Computed values

formula	system	functional	remark	lower bound on log10 of the ratio of uptake rates, Cu(111) to SiO<sub>2</sub>, at 150 °C	lower bound on log10 of the ratio of uptake rates, Cu(111) to SiO<sub>2</sub>, at 250 °C	lower bound on log10 of the ratio of uptake rates, Cu(111) to SiO<sub>2</sub>, at 350 °C	upper limit of log10(R_Cu(111)/R_SiO<sub>2</sub>) for uptake at 150 °C	upper limit of log10(R_Cu(111)/R_SiO<sub>2</sub>) for uptake at 250 °C	upper limit of log10(R_Cu(111)/R_SiO<sub>2</sub>) for uptake at 350 °C
bare Cu(111) versus amorphous SiO2 with 4.1 OH per nm²	initial uptake of HfCl4 after the inhibitor 3-hexyne (100 Pa; a layer with a one-molecule gap in each cell wherever it stays), precursor at 10 Pa	transition-state theory on optB88-vdW//r²SCAN+rVV10 (no better than guessing on published processes)	r2SCAN+rVV10 missed its lab check on sticking probabilities; first steps on ideal surfaces, not a film's selectivity; one patch of a glass that a learned potential made; the limits are for a further step that takes 1 s or no time; the slab has a lower form; this approach missed its lab check on selectivity	-8.1	-9.6	-10.5	0.0	0.0	0.0